formula, symmetry, functional, in-plane electron mass [m0], density of states effective mass for electrons [m0], effective conduction band density of states (300 K) [per cm³], separation between the lowest conduction band and the next one of the same spin [eV], exchange splitting between the conduction band minima of the two spin channels [eV], hole effective mass mh* [m0]
Zn2InF8, "P-1, No. 2", r²SCAN+rVV10, 3.9, 4.9, 2.7e+20, 4.97, 4.73, 5.4